First-principles data

With CHGNet 0.3.0 (machine-learned potential), we obtain for In$_4$AsN$_3$ (P-43m, #215) (+0.75% uniaxial strain along [001]) an energy difference ΔE with respect to the unstrained lattice of 0.075 meV/atom and a longitudinal stress in uniaxial tension (+) or compression (−) of 0.184 GPa.

With PET-MAD-S 1.6 (machine-learned potential), we obtain for GeSi$_3$O$_8$ (C2/m, #12) (-1.5% biaxial strain in the (100) plane) an energy difference ΔE with respect to the unstrained lattice of 6.420 meV/atom and a half-trace of the in-plane stress tensor (compression negative) of -8.398 GPa.

With DFT (PBE), we obtain for Ga$_5$P$_3$As$_2$ (R3m, #160) (-2.25% biaxial strain in the (0001) plane, other dimensions held) an energy difference ΔE with respect to the unstrained lattice of 13.69 meV/atom and a half-trace of the in-plane stress tensor (compression negative) of -4.505 GPa.

Calculations on AgAl3 (P4/mmm) (-1% biaxial strain in the (001) plane) with PET-OMAD-S (machine-learned potential) yield an energy difference ΔE with respect to the unstrained lattice of 1.850 meV/atom and a half-trace of the in-plane stress tensor (compression negative) of -1.870 GPa.

With MACE-MPA-0+D3(BJ) (machine-learned potential), we obtain for rock-salt AgCl (Fm-3m) (+0.75% uniaxial strain along [110]) an energy difference ΔE with respect to the unstrained lattice of 0.054 meV/atom and a longitudinal stress in uniaxial tension (+) or compression (−) of 0.108 GPa.

With DFT (PBEsol), we obtain for BaPbN$_2$C$_2$S$_2$Cl$_2$ (Pm, #6) (-2.4% uniaxial strain along [010], other dimensions held) an energy difference ΔE with respect to the unstrained lattice of 2.262 meV/atom and a longitudinal stress in uniaxial tension (+) or compression (−) of -1.273 GPa.

With MACE-MPA-0 (machine-learned potential), we obtain for InSb-IV (Cmcm, #63) (+0.8% uniaxial strain along [001]) (remark: doubtful: it relaxed to a cell whose proportions differ from the given one's by over 8%) an energy difference ΔE with respect to the unstrained lattice of 0.139 meV/atom and a longitudinal stress in uniaxial tension (+) or compression (−) of 0.185 GPa.

Calculations on Ga$_3$AlAs$_4$ (Pm, #6) (+3% shear strain between [001] and [100]) with GFN1-xTB (tight binding) yield an energy difference ΔE with respect to the unstrained lattice of 1.476 meV/atom and a shear stress component of 0.688 GPa.

Calculations on CuInTe$_2$ (I-42d, #122) (+0.75% biaxial strain in the (100) plane) with DFT (PBEsol) yield an energy difference ΔE with respect to the unstrained lattice of 0.543 meV/atom and a half-trace of the in-plane stress tensor (compression negative) of 0.412 GPa.

With CHGNet 0.3.0 (machine-learned potential), we obtain for NiCu2Zn (P4/mmm) (+0.8% uniaxial strain along [110]) an energy difference ΔE with respect to the unstrained lattice of 0.295 meV/atom and a longitudinal stress in uniaxial tension (+) or compression (−) of 0.951 GPa.

Calculations on β-NaFeO2-type ZnGeN$_2$ (-0.5% biaxial strain in the (001) plane) with PET-MAD-S 1.6 (machine-learned potential) yield an energy difference ΔE with respect to the unstrained lattice of 0.726 meV/atom and a half-trace of the in-plane stress tensor (compression negative) of -2.070 GPa.

Calculations on Na$_2$Au$_2$PbGe (Cm, #8) (+4.5% biaxial strain in the (001) plane) with PET-OMAD-S (machine-learned potential) yield an energy difference ΔE with respect to the unstrained lattice of 17.30 meV/atom and a half-trace of the in-plane stress tensor (compression negative) of 2.689 GPa.

Calculations on Ti$_4$Nb$_3$Al$_9$ (P4/mmm, #123) (-1% biaxial strain in the (001) plane) with DFT (PBEsol) (remark: doubtful) yield an energy difference ΔE with respect to the unstrained lattice of 2.488 meV/atom.

With MACE-MPA-0+D3(BJ) (machine-learned potential), we obtain for Na$_2$MgSn (P6$_3$/mmc, #194) (+1% uniaxial strain along [0001]) an energy difference ΔE with respect to the unstrained lattice of 0.351 meV/atom and a longitudinal stress in uniaxial tension (+) or compression (−) of 0.425 GPa.

Calculations on Cu$_2$ZnSnSe$_4$ (I-42m, #121) (+0.5% biaxial strain in the (100) plane) with PET-MAD-S 1.6 (machine-learned potential) yield an energy difference ΔE with respect to the unstrained lattice of 0.235 meV/atom and a half-trace of the in-plane stress tensor (compression negative) of 0.323 GPa.

Calculations on CsCl-type RuSi (+2.4% shear strain between [001] and [110]) with DFT (PBEsol) yield an energy difference ΔE with respect to the unstrained lattice of 1.348 meV/atom and a shear stress component of 1.654 GPa.

Calculations on Mn$_2$NiZnAl$_4$ (Pmmm, #47) (-1.5% biaxial strain in the (001) plane) with SevenNet-0 (machine-learned potential) yield an energy difference ΔE with respect to the unstrained lattice of 2.213 meV/atom and a half-trace of the in-plane stress tensor (compression negative) of -1.900 GPa.

With DFT (PBE), we obtain for Y$_3$InN$_4$ (R-3m, #166) (-2.4% biaxial strain in the (0001) plane) an energy difference ΔE with respect to the unstrained lattice of 19.44 meV/atom and a half-trace of the in-plane stress tensor (compression negative) of -9.414 GPa.

With MEAM (force field), we obtain for Fe (I4/mmm, #139) (-3% biaxial strain in the (100) plane) an energy difference ΔE with respect to the unstrained lattice of 22.10 meV/atom and a half-trace of the in-plane stress tensor (compression negative) of -10.31 GPa.

With SevenNet-0 (machine-learned potential), we obtain for Si$_2$GeO$_6$ (C222, #21) (+2% biaxial strain in the (100) plane) an energy difference ΔE with respect to the unstrained lattice of 6.174 meV/atom and a half-trace of the in-plane stress tensor (compression negative) of 3.320 GPa.

With PET-OMAD-S (machine-learned potential), we obtain for TiN (-0.5% uniaxial strain along [110]) an energy difference ΔE with respect to the unstrained lattice of 0.278 meV/atom and a longitudinal stress in uniaxial tension (+) or compression (−) of -1.917 GPa.

With PBE+D3(BJ), we obtain for Ga4TeSe2S (P3m1) (-4.5% biaxial strain in the (0001) plane) an energy difference ΔE with respect to the unstrained lattice of 38.41 meV/atom and a half-trace of the in-plane stress tensor (compression negative) of -5.786 GPa.

Calculations on LiBr (P6$_3$/mmc, #194) (-3% biaxial strain in the (10-10) plane) with PBE+D2 yield an energy difference ΔE with respect to the unstrained lattice of 10.60 meV/atom and a half-trace of the in-plane stress tensor (compression negative) of -3.013 GPa.

Calculations on RuO2 (P42/mnm) (-3.6% biaxial strain in the (001) plane) with PET-OMAD-S (machine-learned potential) yield an energy difference ΔE with respect to the unstrained lattice of 37.30 meV/atom and a half-trace of the in-plane stress tensor (compression negative) of -17.23 GPa.